## overall ALD reaction Mo(PF₃)₆(g) + 6 N₂O(g) → Mo(s) + 6 POF₃(g) + 6 N₂(g)
RPBE//rev-vdW-DF2 results
remark: this method missed its lab check, putting depositions too far uphill
ΔE_rxn (electronic): -15.96 eV
reaction Gibbs energy at 200 °C with all gaseous species at partial pressures of 1 bar: -19.84 eV
reaction Gibbs energy at 300 °C with all gaseous species at partial pressures of 1 bar: -20.56 eV
reaction Gibbs energy at 400 °C with all gaseous species at partial pressures of 1 bar: -21.28 eV

## reaction Ru(C2H5)Cp(CO)2(g) + 7 HCOOH(g) → Ru(s) + 16 CO(g) + 12 H2(g)
r²SCAN+rVV10//rev-vdW-DF2 results
remark: this method missed its lab check, putting depositions too far uphill
ΔE_rxn (electronic): 20.81 eV
reaction Gibbs energy at 200 °C with all gaseous species at partial pressures of 1 bar: 4.42 eV
reaction Gibbs energy at 300 °C with all gaseous species at partial pressures of 1 bar: 1.67 eV
reaction Gibbs energy at 400 °C with all gaseous species at partial pressures of 1 bar: -1.09 eV

## the reaction MoF6(g) + 7 SiH2Cl2(g) → MoSi2(s) + 7/2 SiCl4(g) + 3/2 SiF4(g) + 7 H2(g)
optB88-vdW//rev-vdW-DF2 results
remark: this method missed its lab check, putting depositions too far uphill
ΔE_rxn (electronic): -7.42 eV
reaction Gibbs energy at 200 °C with all gaseous species at partial pressures of 1 bar: -8.96 eV
reaction Gibbs energy at 300 °C with all gaseous species at partial pressures of 1 bar: -9.23 eV
reaction Gibbs energy at 400 °C with all gaseous species at partial pressures of 1 bar: -9.50 eV

## reaction Co(Me-amd)2(g) → Co(s) + 2 CH3NCNCH3(g) + C2H4(g) + H2(g), Me-amd: N,N'-dimethylacetamidinate
optB88-vdW//rev-vdW-DF2 results
remark: this method missed its lab check, putting depositions too far uphill
ΔE_rxn (electronic): 2.37 eV
reaction Gibbs energy at 200 °C with all gaseous species at partial pressures of 1 bar: -0.08 eV
reaction Gibbs energy at 300 °C with all gaseous species at partial pressures of 1 bar: -0.52 eV
reaction Gibbs energy at 400 °C with all gaseous species at partial pressures of 1 bar: -0.96 eV

## reaction Ir(EtCp)(CO)2(g) → Ir(s) + 19/20 cyclo[C(CHCH3)CHCHCHCH](g) + 2 CO(g) + 7/20 CH4(g)
rev-vdW-DF2 results
remark: this method missed its lab check, putting depositions too far uphill
ΔE_rxn (electronic): 1.96 eV
reaction Gibbs energy at 200 °C with all gaseous species at partial pressures of 1 bar: 0.11 eV
reaction Gibbs energy at 300 °C with all gaseous species at partial pressures of 1 bar: -0.24 eV
reaction Gibbs energy at 400 °C with all gaseous species at partial pressures of 1 bar: -0.58 eV

## reaction TiCpCl3(g) + 7/2 SiH4(g) → TiSi2(s) + 3/2 SiCl2(g) + 5/2 C2H4(g) + 9/2 H2(g)
RPBE//rev-vdW-DF2 results
remark: this method missed its lab check, putting depositions too far uphill
ΔE_rxn (electronic): 2.28 eV
reaction Gibbs energy at 200 °C with all gaseous species at partial pressures of 1 bar: -0.22 eV
reaction Gibbs energy at 300 °C with all gaseous species at partial pressures of 1 bar: -0.75 eV
reaction Gibbs energy at 400 °C with all gaseous species at partial pressures of 1 bar: -1.28 eV

## gas-to-solid reaction forming one TaSi₂(s) from TaI₅(g) and 13/8 Si₂H₆(g), with 5/4 SiI₄(g) and 39/8 H₂(g) as by-products
optB88-vdW//rev-vdW-DF2 results
remark: this method missed its lab check, putting depositions too far uphill
ΔE_rxn (electronic): -1.31 eV
reaction Gibbs energy at 200 °C with all gaseous species at partial pressures of 1 bar: -3.08 eV
reaction Gibbs energy at 300 °C with all gaseous species at partial pressures of 1 bar: -3.41 eV
reaction Gibbs energy at 400 °C with all gaseous species at partial pressures of 1 bar: -3.74 eV

## the reaction Cu(P(CH3)3)(acac)(g) + 3/2 [AlI3]2(g) + 7/2 H2(g) → CuAl2(s) + Al(acac)I2(g) + P(CH3)3(g) + 7 HI(g), acac: acetylacetonate
rev-vdW-DF2 results
remark: this method missed its lab check, putting depositions too far uphill
ΔE_rxn (electronic): 4.91 eV
reaction Gibbs energy at 200 °C with all gaseous species at partial pressures of 1 bar: 2.58 eV
reaction Gibbs energy at 300 °C with all gaseous species at partial pressures of 1 bar: 2.16 eV
reaction Gibbs energy at 400 °C with all gaseous species at partial pressures of 1 bar: 1.74 eV

## reaction Rh(EtCp)(chd)(g) + 35/2 H2(g) → Rh(s) + 13 CH4(g), chd: 1,3-cyclohexadiene
r²SCAN+rVV10//rev-vdW-DF2 results
remark: this method missed its lab check, putting depositions too far uphill
ΔE_rxn (electronic): -15.40 eV
reaction Gibbs energy at 200 °C with all gaseous species at partial pressures of 1 bar: -10.57 eV
reaction Gibbs energy at 300 °C with all gaseous species at partial pressures of 1 bar: -10.09 eV
reaction Gibbs energy at 400 °C with all gaseous species at partial pressures of 1 bar: -9.55 eV

## reaction 2 PtCl2(CO)2(g) + 2 SiH2I2(g) → Pt2Si(s) + SiCl4(g) + 4 CO(g) + 2 H2(g) + 2 I2(g)
optB88-vdW//rev-vdW-DF2 results
remark: this method missed its lab check, putting depositions too far uphill
ΔE_rxn (electronic): -0.40 eV
reaction Gibbs energy at 200 °C with all gaseous species at partial pressures of 1 bar: -3.46 eV
reaction Gibbs energy at 300 °C with all gaseous species at partial pressures of 1 bar: -4.03 eV
reaction Gibbs energy at 400 °C with all gaseous species at partial pressures of 1 bar: -4.60 eV

## reaction 3 Ir(Me-amd)(CO)2(g) + 10 SiH2I2(g) → Ir3Si5(s) + 5 SiI4(g) + 3 CH3CHNCH3(g) + 3 CH2NH(g) + 6 CO(g) + 17/2 H2(g), Me-amd: N,N'-dimethylacetamidinate
r²SCAN+rVV10//rev-vdW-DF2 results
remark: this method missed its lab check, putting depositions too far uphill
ΔE_rxn (electronic): 1.29 eV
reaction Gibbs energy at 200 °C with all gaseous species at partial pressures of 1 bar: -6.16 eV
reaction Gibbs energy at 300 °C with all gaseous species at partial pressures of 1 bar: -7.55 eV
reaction Gibbs energy at 400 °C with all gaseous species at partial pressures of 1 bar: -8.94 eV

## reaction Co(tmeda)Cl2(g) + 3 SiH2Cl2(g) → CoSi2(s) + tmeda(g) + SiCl2(g) + 6 HCl(g), tmeda: tetramethylethylenediamine
r²SCAN+rVV10//rev-vdW-DF2 results
remark: this method missed its lab check, putting depositions too far uphill
ΔE_rxn (electronic): 4.93 eV
reaction Gibbs energy at 200 °C with all gaseous species at partial pressures of 1 bar: 2.27 eV
reaction Gibbs energy at 300 °C with all gaseous species at partial pressures of 1 bar: 1.77 eV
reaction Gibbs energy at 400 °C with all gaseous species at partial pressures of 1 bar: 1.27 eV

## the reaction 5 MoF6(g) + 13 SiH3CH3(g) → Mo5Si3(s) + 10 SiF3CH3(g) + 39/2 H2(g) + 3 CH3(g)
rev-vdW-DF2 results
remark: this method missed its lab check, putting depositions too far uphill
ΔE_rxn (electronic): -30.90 eV
reaction Gibbs energy at 200 °C with all gaseous species at partial pressures of 1 bar: -39.36 eV
reaction Gibbs energy at 300 °C with all gaseous species at partial pressures of 1 bar: -40.94 eV
reaction Gibbs energy at 400 °C with all gaseous species at partial pressures of 1 bar: -42.55 eV

## reaction W((CH3)3CN)2(N(CH3)2)2(g) + Si2H6(g) → WSi2(s) + 2 CH3C(CH2)CH3(g) + 2 CH3NCH2(g) + 2 H2(g) + 2 NH3(g)
optB88-vdW//rev-vdW-DF2 results
remark: this method missed its lab check, putting depositions too far uphill
ΔE_rxn (electronic): 1.89 eV
reaction Gibbs energy at 200 °C with all gaseous species at partial pressures of 1 bar: -2.40 eV
reaction Gibbs energy at 300 °C with all gaseous species at partial pressures of 1 bar: -3.23 eV
reaction Gibbs energy at 400 °C with all gaseous species at partial pressures of 1 bar: -4.07 eV

## reaction Sc(acac)3(g) + 3 [Al(N(CH3)2)3]2(g) → Al3Sc(s) + 3 Al(N(CH3)2)2(acac)(g) + 12 CH3NCH2(g) + 6 H2(g), acac: acetylacetonate
rev-vdW-DF2 results
remark: this method missed its lab check, putting depositions too far uphill
ΔE_rxn (electronic): 21.54 eV
reaction Gibbs energy at 200 °C with all gaseous species at partial pressures of 1 bar: 6.25 eV
reaction Gibbs energy at 300 °C with all gaseous species at partial pressures of 1 bar: 3.56 eV
reaction Gibbs energy at 400 °C with all gaseous species at partial pressures of 1 bar: 0.86 eV

## reaction Pt(PF3)4(g) + 2 SiH3Cl(g) → PtSi(s) + 4 PF3(g) + SiCl2(g) + 3 H2(g)
optB88-vdW//rev-vdW-DF2 results
remark: this method missed its lab check, putting depositions too far uphill
ΔE_rxn (electronic): 1.58 eV
reaction Gibbs energy at 200 °C with all gaseous species at partial pressures of 1 bar: -2.19 eV
reaction Gibbs energy at 300 °C with all gaseous species at partial pressures of 1 bar: -2.89 eV
reaction Gibbs energy at 400 °C with all gaseous species at partial pressures of 1 bar: -3.58 eV

## Ni(PF₃)₄(g) + 2 SiH₂Cl₂(g) → NiSi₂(s) + 4 PF₃(g) + 4 HCl(g)
rev-vdW-DF2 results
remark: this method missed its lab check, putting depositions too far uphill
ΔE_rxn (electronic): 3.65 eV
reaction Gibbs energy at 200 °C with all gaseous species at partial pressures of 1 bar: -0.02 eV
reaction Gibbs energy at 300 °C with all gaseous species at partial pressures of 1 bar: -0.71 eV
reaction Gibbs energy at 400 °C with all gaseous species at partial pressures of 1 bar: -1.40 eV

## reaction IrH(PF3)4(g) + 1/2 Si2H6(g) → IrSi(s) + 4 PF3(g) + 2 H2(g)
RPBE//rev-vdW-DF2 results
remark: this method missed its lab check, putting depositions too far uphill
ΔE_rxn (electronic): 0.33 eV
reaction Gibbs energy at 200 °C with all gaseous species at partial pressures of 1 bar: -3.07 eV
reaction Gibbs energy at 300 °C with all gaseous species at partial pressures of 1 bar: -3.70 eV
reaction Gibbs energy at 400 °C with all gaseous species at partial pressures of 1 bar: -4.33 eV

## reaction 2 Ni(iPr-dad)2(g) + 1/2 Si2Cl6(g) → Ni2Si(s) + 2 iPr-dad(g) + 2 CH3CHCH2(g) + 2 CH2CCH2(g) + 4 HCN(g) + 5/2 H2(g) + 3 HCl(g), iPr-dad: 1,4-diisopropyl-1,4-diazabutadiene
optB88-vdW//rev-vdW-DF2 results
remark: this method missed its lab check, putting depositions too far uphill
ΔE_rxn (electronic): 13.70 eV
reaction Gibbs energy at 200 °C with all gaseous species at partial pressures of 1 bar: 1.85 eV
reaction Gibbs energy at 300 °C with all gaseous species at partial pressures of 1 bar: -0.27 eV
reaction Gibbs energy at 400 °C with all gaseous species at partial pressures of 1 bar: -2.39 eV

## reaction Ru(acac)2(CO)2(g) + 4/3 Al(CH3)3(g) → RuAl(s) + 1/3 Al(acac)(CH3)2(g) + 5/3 CH3CCC(CH3)O(g) + 17/6 CO(g) + 5/2 CH4(g) + 5/6 H2O(g), acac: acetylacetonate
RPBE//rev-vdW-DF2 results
remark: this method missed its lab check, putting depositions too far uphill
ΔE_rxn (electronic): 2.24 eV
reaction Gibbs energy at 200 °C with all gaseous species at partial pressures of 1 bar: -2.22 eV
reaction Gibbs energy at 300 °C with all gaseous species at partial pressures of 1 bar: -3.08 eV
reaction Gibbs energy at 400 °C with all gaseous species at partial pressures of 1 bar: -3.93 eV

## reaction 2 Ru(dmbd)(CO)3(g) + 3 SiH4(g) → Ru2Si3(s) + 6 C2H2(g) + 6 CO(g) + 10 H2(g), dmbd: 2,3-dimethylbutadiene
RPBE//rev-vdW-DF2 results
remark: this method missed its lab check, putting depositions too far uphill
ΔE_rxn (electronic): 16.16 eV
reaction Gibbs energy at 200 °C with all gaseous species at partial pressures of 1 bar: 3.15 eV
reaction Gibbs energy at 300 °C with all gaseous species at partial pressures of 1 bar: 0.83 eV
reaction Gibbs energy at 400 °C with all gaseous species at partial pressures of 1 bar: -1.51 eV

## reaction 2 Co(Me-amd)2(g) + 11 AlH3(N(CH3)3)(g) → Co2Al9(s) + 2 AlH2(Me-amd)(g) + 11 N(CH3)3(g) + 2 CH3CN(g) + 2 HCN(g) + 31/2 H2(g) + 2 CH4(g), Me-amd: N,N'-dimethylacetamidinate
rev-vdW-DF2 results
remark: this method missed its lab check, putting depositions too far uphill
ΔE_rxn (electronic): -3.31 eV
reaction Gibbs energy at 200 °C with all gaseous species at partial pressures of 1 bar: -17.38 eV
reaction Gibbs energy at 300 °C with all gaseous species at partial pressures of 1 bar: -20.02 eV
reaction Gibbs energy at 400 °C with all gaseous species at partial pressures of 1 bar: -22.68 eV

## reaction NbH3Cp2(g) + 2 SiH3CH3(g) → NbSi2(s) + 2 CpH(g) + 5/2 H2(g) + 2 CH4(g)
optB88-vdW//rev-vdW-DF2 results
remark: this method missed its lab check, putting depositions too far uphill
ΔE_rxn (electronic): -0.92 eV
reaction Gibbs energy at 200 °C with all gaseous species at partial pressures of 1 bar: -2.85 eV
reaction Gibbs energy at 300 °C with all gaseous species at partial pressures of 1 bar: -3.27 eV
reaction Gibbs energy at 400 °C with all gaseous species at partial pressures of 1 bar: -3.68 eV

## reaction Ti(CH3CH(CH3)O)4(g) + 1/2 [AlI3]2(g) + 7/2 H2(g) → TiAl(s) + 4 CH3CH(CH3)OH(g) + 3 HI(g)
optB88-vdW//rev-vdW-DF2 results
remark: this method missed its lab check, putting depositions too far uphill
ΔE_rxn (electronic): 7.32 eV
reaction Gibbs energy at 200 °C with all gaseous species at partial pressures of 1 bar: 5.81 eV
reaction Gibbs energy at 300 °C with all gaseous species at partial pressures of 1 bar: 5.46 eV
reaction Gibbs energy at 400 °C with all gaseous species at partial pressures of 1 bar: 5.12 eV